{"compound": "tetragonal SrRu2P2", "space_group": "I4/mmm, no. 139", "method": "PBEsol", "elastic constant C33 [GPa]": 77.76, "elastic constant C44 [GPa]": 42.88, "Poisson's ratio (Hill average)": 0.237, "longitudinal speed of sound in a polycrystal [km/s]": 5.124, "transverse speed of sound in a polycrystal [km/s]": 3.007, "elastic Debye temperature [K]": 380.7}
{"compound": "monoclinic ordered Sc2Se2Te0.5S0.5", "space_group": "C2/m, no. 12", "method": "mBEEF", "formation energy [eV per atom]": -1.77}